TaNi5 in Cmmm by r2SCAN => ΔEf -0.2 eV atom⁻¹
monoclinic potassium digermanate in No. 15 by r2SCAN+rVV10 => ΔEf -1.9 eV atom⁻¹
cubic S3Sc3Se in No. 214 by r2SCAN => ΔEf -2.1 eV atom⁻¹
orthorhombic Br4Fe3O4Sb2 in No. 64 by r2SCAN+rVV10 => ΔEf -1.1 eV atom⁻¹
orthorhombic Co2Hf2Zn in No. 71 by r2SCAN => ΔEf -0.3 eV atom⁻¹
Ca7Ag16SnTe16 in P-3m1 by HSEsol => ΔEf -0.8 eV atom⁻¹
Ruddlesden-Popper Ba2PbO4 in I4/mmm by r2SCAN+rVV10 => ΔEf -2.3 eV atom⁻¹
rhombohedral AgSe3Y4 in No. 166 by r2SCAN+rVV10 => ΔEf -1.6 eV atom⁻¹
trigonal Ni7O16Rh in No. 164 by r2SCAN+U+rVV10 => ΔEf -0.7 eV atom⁻¹
tetragonal Ag2GeHgSe4 in No. 121 by HSE06+D3 => ΔEf -0.2 eV atom⁻¹
Dy2MgTiO6 in P21/c by r2SCAN => ΔEf -3.6 eV atom⁻¹
tetragonal KO8Se2Y in No. 82 by r2SCAN => ΔEf -1.6 eV atom⁻¹
tetragonal As4HgSi2Zn in No. 82 by r2SCAN => ΔEf -0.2 eV atom⁻¹
tetragonal Cd2GdSn in No. 123 by r2SCAN => ΔEf -0.4 eV atom⁻¹
orthorhombic tantala in No. 59 by r2SCAN => ΔEf -3.1 eV atom⁻¹ [measured: Ta2O5 (phase not stated): formation enthalpy -2060 kJ/mol]
rhombohedral NaTe8Ti4 in No. 166 by r2SCAN+rVV10 => ΔEf -0.9 eV atom⁻¹
trigonal Ge2ScZn2 in No. 164 by r2SCAN => ΔEf -0.3 eV atom⁻¹
orthorhombic As3CaFe4 in No. 62 by r2SCAN => ΔEf -0.4 eV atom⁻¹
tetragonal Cu8Ni in No. 139 by r2SCAN => ΔEf 0.0 eV atom⁻¹
triclinic Li7NbO6 in No. 1 by r2SCAN+rVV10 => ΔEf -2.4 eV atom⁻¹
orthorhombic AlNi2Y2 in No. 71 by r2SCAN => ΔEf -0.5 eV atom⁻¹
Ruddlesden-Popper BaFe2La2O7 by r2SCAN => ΔEf -2.8 eV atom⁻¹
triclinic MnO32Sc7V8 in No. 1 by r2SCAN => ΔEf -3.0 eV atom⁻¹
hexagonal B4Ti3Zn in No. 187 by r2SCAN => ΔEf -0.8 eV atom⁻¹